Computed values

Task: estimate the SevenNet-0 (machine-learned potential) result for hexagonal ThIrAl(101̄0) [No. 189] (12.3 Å thick).
Answer: surface energy γ 1.04 J/m^2

Q: What does HSE give for monoclinic La₃AgO₆(110) [No. 10] (6.4 Å thick)?
A: The calculated bandgap energy is 2.78 eV.

Q: What does PET-MAD-S 1.6 (machine-learned potential) give for Al substituting for Si (site 1 of 2) in Sn3Ge2Si [Pmm2] (1 in 4)?
A: The energy of substitution is -0.26 eV.

Task: estimate the r²SCAN result for the (110) surface of Zr3CAs [Cmcm] (13.3 Å film).
Answer: surface energy γ 2.28 J/m^2

Task: estimate the SCAN+rVV10 result for a 2D sheet of monoclinic Bi₅SbSe₃Te₆ [No. 8] (layer number N = 1) (remark: doubtful).
Answer: ionization potential 5.58 eV

Task: estimate the TPSSh result for rhombohedral Ga₂Al₂NP₃ [No. 160].
Answer: calculated largest gap near E_F 0.668 eV and calculated energy of the lowest unoccupied state relative to the highest occupied state 0.668 eV

Task: estimate the GGA-PBEsol result for hexagonal UPtSn(101̄0) [No. 189] (6.3 Å thick).
Answer: surface energy γ 1.44 J/m^2

Task: estimate the GGA-PBEsol result for trigonal MoZnInF₆(112̄0) [No. 149] (5.5 Å thick).
Answer: highest spin magnetic moment among all atomic sites 1.738 μ_B

Task: estimate the GGA-PBEsol result for ilmenite cobalt titanate(0001) (9.2 Å thick).
Answer: average nearest-neighbor distance ⟨d_NN⟩ 1.879 Å, slab thickness d between the centres of the outermost atoms 7.524 Å and shortest interatomic distance d_min 1.823 Å

Task: estimate the r²SCAN result for the (100) surface of Sr2Cu3O5 [Cmmm] (5.8 Å film).
Answer: average nearest-neighbor distance ⟨d_NN⟩ 1.999 Å, slab thickness d between the centres of the outermost atoms 4.012 Å and shortest interatomic distance d_min 1.843 Å

Task: estimate the optPBE-vdW result for the neutral H interstitial in orthorhombic Ag₂SnGeTe₄ [No. 42] (32-atom simulation cell).
Answer: density of states within about 0.4 eV of the Fermi energy 0.241 states/eV per atom

Task: estimate the r2SCAN+SOC result for a neutral S self-interstitial in trigonal Ta₂W₂SSe₇ [No. 156] (36-atom simulation cell).
Answer: density of states within about 0.4 eV of the Fermi energy 0.350 states/eV per atom

Q: What does DD-RSH-CAM give for Pd substituting for Al in MgAl2O4 [Cmcm] (1 in 12) (remark: doubtful)?
A: The calculated largest gap near E_F is 4.868 eV.

Task: estimate the r²SCAN result for the (110) surface of TiNb [P4/mmm] (9.7 Å film).
Answer: vacuum work function 4.67 eV

Task: estimate the HSEsol result for Fe2Mo [P63/mmc].
Answer: calculated bandgap energy 0.00 eV

Q: What does optB86b-vdW give for rhombohedral Sc₂GeSe₄ [No. 160]?
A: The calculated energy of the lowest unoccupied state relative to the highest occupied state is 0.000 eV.

Task: estimate the TASK result for monoclinic CaLaAgTe₃(010) [No. 11] (10.8 Å thick).
Answer: conduction band minimum below the vacuum level 3.23 eV

Task: estimate the HSE result for a 2D sheet of trigonal TiSnPtSe₆ [No. 149] (layer number N = 1).
Answer: conduction band minimum below the vacuum level 5.05 eV

Q: What does GGA-PBEsol give for B2 neptunium arsenide(110) (14.6 Å thick)?
A: The surface energy γ is 1.09 J/m^2.

Q: What does GGA-PBEsol give for Ni substituting for Cu in Pt7Cu [Fm-3m] (1 in 4)?
A: The density of states within about 0.4 eV of the Fermi energy is 1.252 states/eV per atom, the near-E_F spin polarization is -8.56 % and the highest spin magnetic moment among all atomic sites is 0.890 μ_B.

Q: What does SG4 give for hexagonal Sr₃IrN₃(0001) [No. 176] (10.5 Å thick)?
A: The vacuum work function is 2.68 eV.

Q: What does HSE give for hexagonal Mn₅Fe [No. 187]?
A: The density of states within about 0.4 eV of the Fermi energy is 0.680 states/eV per atom, the G_VRH is 125.2 GPa, the aggregate Young's modulus Y (VRH) is 333.8 GPa, the highest phonon frequency at q = 0 for the cell used in the calculation is 340.7 cm-1, the mixing enthalpy (reference states: Fe and Mn, both in space group P6/mmm) is 289.3 meV per atom and the Poisson's ratio ν_H in the Hill approximation is 0.333.

Q: What does r²SCAN give for the (001) surface of In2Se [Cmcm] (12.0 Å film) (remark: doubtful)?
A: The vacuum work function is 4.12 eV.

Task: estimate the GGA-PBEsol result for a neutral Sn vacancy defect in tetragonal HfIrRhSn [No. 119] (32-atom simulation cell) (remark: doubtful).
Answer: density of states within about 0.4 eV of the Fermi energy 0.332 states/eV per atom